Calculated properties

When the copper molybdenum fluoride CuMoF6 (P-1) is calculated with r²SCAN+U, the calculated electronic band gap is 0.97 eV. When NaTe3 (P-3c1) is calculated with r²SCAN+rVV10, the volume per atom is 32.0 Å³/atom. We ran r²SCAN+rVV10 on KH4F5 (C2/m) and found that its heat of formation is -2.00 eV/atom. We ran r2SCAN on SrEuCrNbO6 (F-43m) and found that its volume per atom is 12.2 Å³/atom. When the gadolinium nickel arsenide GdNi4As2 (P4_2/mnm) is calculated with r2SCAN, the calculated electronic band gap is 0.00 eV. We ran r²SCAN+rVV10 on triplite Mn2(PO4)F and found that its heat of formation is -2.49 eV/atom. We ran PBE on LiHSe (P6_3/m) and found that its mass per unit volume is 2.30 g cm⁻³, its ΔE vs. competing phases is 17 meV per atom and its E_coh is 2.80 eV/atom. When NiTc2O8 (P-3) is calculated with r2SCAN, the mass per unit volume is 3.75 g cm⁻³, the ΔE vs. competing phases is -110 meV per atom and the E_coh is 5.08 eV/atom.